Compound  System  Functional  Remark  Result
SiO2 (amorphous, dried, strained and exposed Si, free OH: 1.4/nm²)  C atom (in C2H4O; bonded to 3 H and C) of reacted MeCHO (inserted into a surface Si-O bond), surface coverage 0.69 nm⁻²  r2SCAN+rVV10  one small patch, and a learned potential made the glass; the surface is metastable, as it has a lower form; other products may be lower  C-H bond distance 1.09 angstrom; C–C bond length 1.50 angstrom; perpendicular height above the outermost heavy atom of the adsorbate-free substrate 0.6 angstrom
pristine surface of amorphous InGaZnO4  C atom (in C5H5Mg; bonded to H and 2 C) of reacted MgCp2 (split into C5H5Mg (on O and Zn) and C5H5 (on In)), surface coverage 0.86 nm⁻²  r2SCAN+rVV10  one small patch, and a learned potential made the glass; other products may be lower  C-H bond distance 1.08 angstrom; minimum bond distance r_min(C–C) 1.39 angstrom; maximum C–C bond length 1.44 angstrom; perpendicular height above the outermost heavy atom of the adsorbate-free substrate 0.7 angstrom
hydroxylated monoclinic ZrO2(-111), with 4.5 bridging OH per nm²  C atom (bonded to H and 2 C; one of 3 alike) of intact adsorbed pyridine, coverage 0.75 per nm²  r2SCAN+rVV10  -  C-H bond distance 1.08 angstrom; minimum bond distance r_min(C–C) 1.38 angstrom; maximum C–C bond length 1.39 angstrom; perpendicular height above the outermost heavy atom of the adsorbate-free substrate 3.0 angstrom
CH3-terminated Si(111) (one CH3 per surface Si atom)  surface C atom (bonded to 3 H and Si; level with the surface's top heavy atom; one of 9 alike)  r2SCAN+rVV10  -  C-H bond distance 1.09 angstrom; C-Si bond distance 1.91 angstrom